r2SCAN+D3(BJ) run on Sc2S2Se in R3m, No. 160 finished: minimum optical phonon frequency ω_min at the Γ point (imaginary modes negative) = 79.36 cm^-1
PBEsol run on Ag4NpO5 in I4/m, No. 87 finished: minimum optical phonon frequency ω_min at the Γ point (imaginary modes negative) = 44.32 cm^-1
SevenNet-l3i5 (machine-learned potential) run on Ce2Co2SnGeH2 in P4mm finished: minimum optical phonon frequency ω_min at the Γ point (imaginary modes negative) = 63.61 cm^-1
PBEsol run on Co2NiCu in P4mm, No. 99 finished: minimum optical phonon frequency ω_min at the Γ point (imaginary modes negative) = 151.9 cm^-1
PBEsol run on Mo3Ir2NiSi3 in P3m1, No. 156 finished: minimum optical phonon frequency ω_min at the Γ point (imaginary modes negative) = 49.78 cm^-1
PBEsol run on Sr2PdCd in P4/mmm, No. 123 finished: minimum optical phonon frequency ω_min at the Γ point (imaginary modes negative) = 62.61 cm^-1
rVV10 run on C2H8N4O3 in P21/c, No. 14 finished: minimum optical phonon frequency ω_min at the Γ point (imaginary modes negative) = 51.76 cm^-1
SevenNet-0 (machine-learned potential) run on ordered Sc0.2In0.6Al0.2N in R3m, No. 160 finished: minimum optical phonon frequency ω_min at the Γ point (imaginary modes negative) = 53.87 cm^-1
PET-OMAD-S (machine-learned potential) run on RhPd8 in I4/mmm, No. 139 finished: minimum optical phonon frequency ω_min at the Γ point (imaginary modes negative) = 122.2 cm^-1
PBEsol run on BaLuTe2Cl in P4/mmm, No. 123 finished: minimum optical phonon frequency ω_min at the Γ point (imaginary modes negative) = -26.70 cm^-1
PET-MAD-S 1.6 (machine-learned potential) run on LaGa2 in P6/mmm, No. 191, -2.4% (11-20) biaxial strain finished: minimum optical phonon frequency ω_min at the Γ point (imaginary modes negative) = -50.82 cm^-1
PET-OMat-S+D3(BJ) (machine-learned potential) run on C8H18N2O4 in C2/m, No. 12 finished: minimum optical phonon frequency ω_min at the Γ point (imaginary modes negative) = -142.5 cm^-1